Sr₂Zn₂O₂TeSe (space group P3m1), electrons in the conduction band
functional: HSE06 + spin-orbit coupling
peak relaxation-time-normalized power factor at 300 K: 2.4 ×10¹⁰ W/(m K² s)
peak relaxation-time-normalized power factor at 600 K: 6.9 ×10¹⁰ W/(m K² s)
peak relaxation-time-normalized power factor at 900 K: 11 ×10¹⁰ W/(m K² s)

SrTi(AsO₄)₂ (space group C2/m), hole carriers
functional: HSE06 + spin-orbit coupling
peak relaxation-time-normalized power factor at 300 K: 14 ×10¹⁰ W/(m K² s)
peak relaxation-time-normalized power factor at 600 K: 25 ×10¹⁰ W/(m K² s)
peak relaxation-time-normalized power factor at 900 K: 32 ×10¹⁰ W/(m K² s)

Ca₃Ge₂P₄ (space group P2₁/c), hole carriers
functional: r²SCAN + spin-orbit coupling
remark: The undoped crystal's own electrons and holes change the coefficient by 10 μV/K or more up to 10¹⁸ per cm³ at 900 K, and the second set's often at heavier doping and lower temperature too. Those values hang on the gap, and on giving electrons and holes the same relaxation time. r2SCAN usually makes a gap too narrow. HSE06 gives these bands a gap of 1.37 eV
peak thermoelectric power factor per relaxation time at 600 K for a thermopower magnitude of 100 μV/K or more: 7.9 ×10¹⁰ W/(m K² s)

antiperovskite Sc₃InC, electrons in the conduction band
functional: HSE06 + spin-orbit coupling
peak relaxation-time-normalized power factor at 300 K: 3.4 ×10¹⁰ W/(m K² s)
peak relaxation-time-normalized power factor at 600 K: 12 ×10¹⁰ W/(m K² s)
peak relaxation-time-normalized power factor at 900 K: 23 ×10¹⁰ W/(m K² s)

MgHg₂CdS₄ (space group I4̄2m), electrons in the conduction band
functional: HSE06 + spin-orbit coupling
peak relaxation-time-normalized power factor at 300 K: 1.6 ×10¹⁰ W/(m K² s)
peak relaxation-time-normalized power factor at 600 K: 4.5 ×10¹⁰ W/(m K² s)
peak relaxation-time-normalized power factor at 900 K: 8.0 ×10¹⁰ W/(m K² s)

RuSbP (space group Pmn2₁), hole carriers
functional: r²SCAN + spin-orbit coupling
remark: The undoped crystal's own electrons and holes change the coefficient by 10 μV/K or more up to 10¹⁸ per cm³ at 300 K, up to 10²⁰ at 600 K and up to 10²⁰ at 900 K, and the second set's often at heavier doping and lower temperature too. Those values hang on the gap, and on giving electrons and holes the same relaxation time. r2SCAN usually makes a gap too narrow. HSE06 gives these bands a gap of 0.61 eV
peak thermoelectric power factor per relaxation time at 300 K for a thermopower magnitude of 100 μV/K or more: 8.1 ×10¹⁰ W/(m K² s)

In₂AlP₃ (space group I4̄m2), electrons in the conduction band
functional: r²SCAN + spin-orbit coupling
peak relaxation-time-normalized power factor at 300 K: 14 ×10¹⁰ W/(m K² s)
peak relaxation-time-normalized power factor at 600 K: 45 ×10¹⁰ W/(m K² s)
peak relaxation-time-normalized power factor at 900 K: 90 ×10¹⁰ W/(m K² s)

Na₂GeTeO₆ (space group P3̄1c), hole carriers
functional: HSE06 + spin-orbit coupling
remark: The holes are so heavy that they may hop rather than move in bands, which the calculation assumes
peak relaxation-time-normalized power factor at 300 K: 11 ×10¹⁰ W/(m K² s)
peak relaxation-time-normalized power factor at 600 K: 11 ×10¹⁰ W/(m K² s)
peak relaxation-time-normalized power factor at 900 K: 10 ×10¹⁰ W/(m K² s)

HoBi₂O₄Br (space group P4/mmm), hole carriers
functional: r²SCAN + spin-orbit coupling
peak relaxation-time-normalized power factor at 300 K: 14 ×10¹⁰ W/(m K² s)
peak relaxation-time-normalized power factor at 600 K: 39 ×10¹⁰ W/(m K² s)
peak relaxation-time-normalized power factor at 900 K: 58 ×10¹⁰ W/(m K² s)

GaVO₄ (space group C2/m), hole carriers
functional: HSE06 + spin-orbit coupling
peak relaxation-time-normalized power factor at 300 K: 19 ×10¹⁰ W/(m K² s)
peak relaxation-time-normalized power factor at 600 K: 36 ×10¹⁰ W/(m K² s)
peak relaxation-time-normalized power factor at 900 K: 46 ×10¹⁰ W/(m K² s)

BaYS₂F (space group P4/mmm), electrons in the conduction band
functional: HSE06 + spin-orbit coupling
peak thermoelectric power factor per relaxation time at 600 K for a thermopower magnitude of 100 μV/K or more: 10 ×10¹⁰ W/(m K² s)
peak thermoelectric power factor per relaxation time at 900 K for a thermopower magnitude of 100 μV/K or more: 21 ×10¹⁰ W/(m K² s)

2H-WS₂, hole carriers
functional: HSE06 + spin-orbit coupling
peak thermoelectric power factor per relaxation time at 300 K for a thermopower magnitude of 100 μV/K or more: 3.1 ×10¹⁰ W/(m K² s)
peak thermoelectric power factor per relaxation time at 600 K for a thermopower magnitude of 100 μV/K or more: 10 ×10¹⁰ W/(m K² s)
peak thermoelectric power factor per relaxation time at 900 K for a thermopower magnitude of 100 μV/K or more: 25 ×10¹⁰ W/(m K² s)

zinc-blende InN, hole carriers
functional: r²SCAN + spin-orbit coupling
remark: The undoped crystal's own electrons and holes change the coefficient by 10 μV/K or more up to 10²⁰ per cm³ at 300 K, up to 10²⁰ at 600 K and up to 10²⁰ at 900 K, and the second set's often at heavier doping and lower temperature too. Those values, of which some even have their sign reversed, hang on the gap, and on giving electrons and holes the same relaxation time. r2SCAN can close a real gap. HSE06 gives these bands a gap of 0.48 eV
peak relaxation-time-normalized power factor at 300 K: 18 ×10¹⁰ W/(m K² s)
peak relaxation-time-normalized power factor at 600 K: 50 ×10¹⁰ W/(m K² s)
peak relaxation-time-normalized power factor at 900 K: 86 ×10¹⁰ W/(m K² s)

YZnF₅ (space group C2/c), hole carriers
functional: HSE06 + spin-orbit coupling
peak relaxation-time-normalized power factor at 300 K: 19 ×10¹⁰ W/(m K² s)
peak relaxation-time-normalized power factor at 600 K: 33 ×10¹⁰ W/(m K² s)
peak relaxation-time-normalized power factor at 900 K: 40 ×10¹⁰ W/(m K² s)

GeS2 (space group P42/nmc), electrons
functional: r²SCAN + spin-orbit coupling
peak thermoelectric power factor per relaxation time at 300 K for a thermopower magnitude of 100 μV/K or more: 2.0 ×10¹⁰ W/(m K² s)
peak thermoelectric power factor per relaxation time at 600 K for a thermopower magnitude of 100 μV/K or more: 56 ×10¹⁰ W/(m K² s)

Mg₃Nb₂O₈ (space group C2/m), hole carriers
functional: HSE06 + spin-orbit coupling
peak relaxation-time-normalized power factor at 300 K: 24 ×10¹⁰ W/(m K² s)
peak relaxation-time-normalized power factor at 600 K: 33 ×10¹⁰ W/(m K² s)
peak relaxation-time-normalized power factor at 900 K: 34 ×10¹⁰ W/(m K² s)